Calculated properties

| formula | space group | theory | remark | enthalpy of formation [eV per atom] |
|---|---|---|---|---|
| MoPt₃Si₅ | P3m1, trigonal | DFT (LDA) | doubtful: it includes the strain energy of another functional's geometry | -0.3 |
| Li₂ZnSiS₂Te₂ | C2, monoclinic | PET-MAD-S 1.6 (machine-learned potential) | - | -0.9 |
| SrNiPdGaSi | Pma2, orthorhombic | DFT-PBEsol | - | -0.6 |
| InTlF₆ | R3̄, rhombohedral | hybrid DFT (HSE06) | doubtful: it includes the strain energy of another functional's geometry | -2.3 |